{"formula": "HfTiCu", "sg": "P4/nmm", "xc": "PBEsol", "mean density of states in a window of roughly ±0.2 eV centred on EF [states/eV per atom]": 0.614}
{"formula": "Rh₆CrLu", "sg": "P4/mmm", "xc": "LDA", "mean density of states in a window of roughly ±0.2 eV centred on EF [states/eV per atom]": 0.820}
{"formula": "SnInW₆", "sg": "Pm3̄", "case": "on the lattice of Nb6InSn", "xc": "HSE06", "mean density of states in a window of roughly ±0.2 eV centred on EF [states/eV per atom]": 0.486}
{"formula": "ZnZr₆Sb₂", "sg": "P6̄2m", "xc": "PBEsol", "mean density of states in a window of roughly ±0.2 eV centred on EF [states/eV per atom]": 0.639}
{"formula": "beta1-Cu3Al", "sg": "Fm-3m", "case": "+0.75% biaxial strain in the (110) plane", "xc": "LDA", "mean density of states in a window of roughly ±0.2 eV centred on EF [states/eV per atom]": 0.266, "⟨vF⟩ [10⁵ m/s]": 11.87}
{"formula": "Nb₃Ta₂", "sg": "I4/mmm", "xc": "PBEsol", "mean density of states in a window of roughly ±0.2 eV centred on EF [states/eV per atom]": 1.453, "modulus of rigidity (Hill average) [GPa]": 49.26, "E_Hill [GPa]": 136.2, "C11 [GPa]": 277.0, "C12 [GPa]": 150.4, "C13 [GPa]": 149.9}
{"formula": "V₂Nb₂C₃", "sg": "C2/m", "xc": "LDA", "mean density of states in a window of roughly ±0.2 eV centred on EF [states/eV per atom]": 0.526}
{"formula": "Ni₃Pt₄W₂", "sg": "C2/m", "case": "-1.2% uniaxial strain along [100]", "xc": "HSE06", "mean density of states in a window of roughly ±0.2 eV centred on EF [states/eV per atom]": 0.347}
{"formula": "Ag7Cu", "sg": "P4/mmm", "xc": "vdW-DF-cx", "mean density of states in a window of roughly ±0.2 eV centred on EF [states/eV per atom]": 0.278}
{"formula": "Lu2SnO", "sg": "P4/nmm", "xc": "r2SCAN", "mean density of states in a window of roughly ±0.2 eV centred on EF [states/eV per atom]": 0.123}
{"formula": "Pd₃Ta", "sg": "Pmmn", "xc": "MS1", "mean density of states in a window of roughly ±0.2 eV centred on EF [states/eV per atom]": 0.515}
{"formula": "Pt₃BaSi", "sg": "P4/nmm", "xc": "PBEsol", "mean density of states in a window of roughly ±0.2 eV centred on EF [states/eV per atom]": 0.256, "modulus of rigidity (Hill average) [GPa]": 54.76, "E_Hill [GPa]": 144.8, "C11 [GPa]": 197.5, "C12 [GPa]": 74.34, "C13 [GPa]": 119.1}
{"formula": "RhLa₂CaO₆", "sg": "R3̄", "xc": "PBEsol", "remark": "doubtful: the average over energy may be far from the value at the Fermi level itself, and can even change the other way", "mean density of states in a window of roughly ±0.2 eV centred on EF [states/eV per atom]": 0.534}
{"formula": "Sn₃S₂Se₂Te₂", "sg": "P3m1", "xc": "HSE06+D3(BJ)", "mean density of states in a window of roughly ±0.2 eV centred on EF [states/eV per atom]": 0.130}
{"formula": "GaNi₆Ta", "sg": "P4/mmm", "xc": "mBEEF", "mean density of states in a window of roughly ±0.2 eV centred on EF [states/eV per atom]": 0.243}
{"formula": "Ag₃Ta", "sg": "P4/nmm", "xc": "HSE06", "mean density of states in a window of roughly ±0.2 eV centred on EF [states/eV per atom]": 0.373}
{"formula": "SnAlZn₂Co₂", "sg": "Amm2", "xc": "r2SCAN", "mean density of states in a window of roughly ±0.2 eV centred on EF [states/eV per atom]": 0.470}
{"formula": "Ti5In4Ga", "sg": "P4/mmm", "case": "-1.5% uniaxial strain along [110]", "xc": "LDA", "mean density of states in a window of roughly ±0.2 eV centred on EF [states/eV per atom]": 0.862}
{"formula": "ZrSrSb₂", "sg": "R3̄m", "xc": "r2SCAN", "mean density of states in a window of roughly ±0.2 eV centred on EF [states/eV per atom]": 0.191, "⟨vF⟩ [10⁵ m/s]": 5.611}
{"formula": "NiPd₄RuSi₃", "sg": "Amm2", "xc": "r2SCAN", "mean density of states in a window of roughly ±0.2 eV centred on EF [states/eV per atom]": 0.452}
{"formula": "In₂Ni₃AgZr₂", "sg": "P4̄m2", "xc": "HSE06", "mean density of states in a window of roughly ±0.2 eV centred on EF [states/eV per atom]": 0.466}
{"formula": "Ga₅N₄P", "sg": "I4̄m2", "case": "+0.5% biaxial strain in the (001) plane", "xc": "SG4", "mean density of states in a window of roughly ±0.2 eV centred on EF [states/eV per atom]": 0.049, "strain energy per atom [meV/atom]": 0.316, "mean biaxial stress (tension positive) [GPa]": 0.946}
{"formula": "NiFe₂B₃", "sg": "R32", "xc": "r2SCAN", "remark": "doubtful: a missing or small moment may come from starting with too little spin, or none", "mean density of states in a window of roughly ±0.2 eV centred on EF [states/eV per atom]": 0.618}
{"formula": "Hg₂ZnSSe₂", "sg": "P3m1", "xc": "PBEsol", "mean density of states in a window of roughly ±0.2 eV centred on EF [states/eV per atom]": 0.439}